Simulation summary

aqueous [ZrCl(H2O)7]³⁺ ion, dodecahedral ligand environment, total spin 0
functional: B3LYP-D4/C-PCM with no outer waters
r(Zr–Cl): 2.467 Å
minimum Zr–O(H2O) bond distance: 2.206 Å
maximum Zr–O(water) bond length: 2.293 Å